First-principles data

- orthorhombic ordered VTa0.5Nb0.5O4 [Immm], collinear AFM, moments changing sign from one (110) plane to the next: GGA-PBE (remark: doubtful) electronic density of states near the Fermi level (within about 0.4 eV) 0.668 states/eV per atom
- NbWMo2Se8 [P3m1]: optB88-vdW electronic density of states near the Fermi level (within about 0.4 eV) 0.219 states/eV per atom
- HfTaV4N6 [P3m1], -2.4% biaxial strain in the (10-10) plane, other dimensions held: r²SCAN electronic density of states near the Fermi level (within about 0.4 eV) 0.653 states/eV per atom, average in-plane stress (tensile positive) -19.83 GPa
- monoclinic intermetallic CoCu2Ag3In6 [P2/m]: GGA-PBEsol electronic density of states near the Fermi level (within about 0.4 eV) 0.438 states/eV per atom